First-principles data

| Crystal | Space group | System | Functional | Remark | Result | measured |
|---|---|---|---|---|---|---|
| Ge3C5 | Cm | - | TASK | doubtful | electron effective mass m* 0.41 m_0 | - |
| Sc4TiIn5 | P4/mmm | (110) facet, 4.4 Å film | HSE06 | - | magnetization M 0.12 μB/atom | - |
| LiCrP2O7 (lithium chromium pyrophosphate) | P2_1 | - | SOGGA | - | maximum site-projected spin moment 2.782 μ_B | - |
| Ge5Si | C2/m | (001) facet, 10.2 Å film, hydrogen-capped | LDA | - | E_vac − E_CBM 3.72 eV | - |
| AgP2VS6 | - | neutral P_S center (site 2 of 3) in a sheet, 20-atom cell | GGA-PBEsol | not the ground state; doubtful: a label or description may not fit the structure that was computed | mean radial shift ⟨Δr⟩ of the defect's first neighbours (negative if inward) 0.101 Å | - |
| Mg2HgZnS4 | I-42m | - | SOGGA | - | C44 27.92 GPa; νH 0.361; longitudinal wave velocity of the polycrystalline aggregate 4.673 km s⁻¹; transverse wave speed cT in a polycrystalline solid 2.182 km s⁻¹; elastic-constant Debye temperature TD 260.7 K | - |
| Sr2Mn2OSe2F2 | I4/mmm | P_Se center, 1 in 8 | GGA-PBEsol | doubtful | total spin magnetic moment of the cell 0.033 μ_B; maximum site-projected spin moment 3.694 μ_B | - |
| Sc4ZrNi5 | P4/mmm | (101) surface, 9.2 Å film | GGA-PBEsol | - | work function φ 3.80 eV | - |
| InGaSe3 | Cmc2_1 | - | PET-OMat-S+D3(BJ) (machine-learned potential) | - | bulk modulus B0 34 GPa | - |
| Be4CoAl | F-43m | neutral Co vacancy, 48-atom cell, from the pure elements | r²SCAN+rVV10 | - | formation energy 4.12 eV | - |
| Pt9ZnSn2 | P4/mmm | neutral Va_Pt center (site 3 of 4), 24-atom cell, from the pure elements | GGA-PBEsol | - | formation energy 1.14 eV | - |
| AgBiOSe | P4/nmm | (101) facet, 3.7 Å film | HSEsol+SOC | - | ionization energy 4.93 eV | - |
| MgScPt | P31m | - | GGA-PBEsol | - | N(E) within ~0.4 eV of EF 0.766 states/eV per atom | - |
| V2Pd2C | R-3m | (10-11) surface, 4.9 Å film | GGA-PBEsol | - | surface energy σ 2.25 J/m2 | - |
| SrYAuSe3 | Cmcm | P_Se center (6-fold site), 1 in 18 | GGA-PBEsol | doubtful | total spin magnetic moment of the cell 0.250 μ_B; maximum site-projected spin moment 0.058 μ_B | - |
| Mn3Ga | Pm-3m | - | GGA-PBEsol | - | magnetization M 1.07 μB/atom | Mn3Ga (tetragonal D0_22, I4/mmm): saturation moment per atom 0.25 μB (approximate value) |
| Ca2LaAl9 | R-3m | Ba_La center, 1 in 4 | GGA-PBEsol | - | N(E) within ~0.4 eV of EF 0.453 states/eV per atom | - |
| perovskite cadmium metastannate | - | Bi_Sn center, 1 in 8 | GGA-PBEsol | - | substitutional energy 2.59 eV | - |
| WMo11 | Immm | neutral Va_Mo center (site 3 of 5), 24-atom cell | HSE06 | - | N(E) within ~0.4 eV of EF 0.529 states/eV per atom | - |
| Hf4CN | I4_1md | P_N center, 1 in 6 | HSE06 | - | N(E) within ~0.4 eV of EF 0.358 states/eV per atom | - |
| Ir3Sn4 | R-3m | - | HISS | - | computed Eg 0.00 eV | - |
| TlHBr2 | I4/mcm | (100) facet, 11.0 Å film | TASK | - | E_vac − E_CBM 2.05 eV | - |
| Sr3InAlSi2 | Imm2 | (100) facet, 8.5 Å film | HSE12 | - | work function φ 3.25 eV | - |
| Al4CO4 (aluminum tetraoxycarbide) | Cmc2_1 | S_O center (site 2 of 3), 12.5% S | GGA-PBEsol | - | computed largest energy gap near the Fermi level 1.802 eV; computed energy separation between the highest filled and lowest empty states 1.802 eV | - |
| Au9Ag2Sn | P4/mmm | neutral Ag_Au center (site 3 of 4), 24-atom cell, from the pure elements | GGA-PBEsol | - | formation energy -0.07 eV | - |
| TaMoS4 | P1 | neutral Va_Ta center, 36-atom cell | r²SCAN | - | N(E) within ~0.4 eV of EF 0.473 states/eV per atom | - |
| Ta5As2P3 | P-6m2 | Ge_As center, 1 in 6 | r²SCAN+SOC | doubtful: it includes the strain energy of another functional's geometry | substitutional energy 1.30 eV | - |
| Sc4SiGe3 | Cm | - | GGA-PBEsol | - | average volume per atom 18.3 A^3/atom | - |
| Ta7V6 | R-3m | (10-11) surface, 4.3 Å film | PET-MAD-S 1.6 (machine-learned potential) | - | surface energy σ 2.87 J/m2 | - |
| YPdBC | P4/nmm | (100) facet, 9.3 Å film | HSE06 | - | N(E) within ~0.2 eV of EF 0.170 states/eV per atom | - |
| SrRhGe3 | I4mm | (100) facet, 6.6 Å film | HISS | - | computed Eg 0.00 eV | - |
| YGaAl2 | P4/mmm | neutral Y_i center, 32-atom cell, from the pure elements | rev-vdW-DF2 | doubtful: it includes the strain energy of another functional's geometry | formation energy 0.90 eV | - |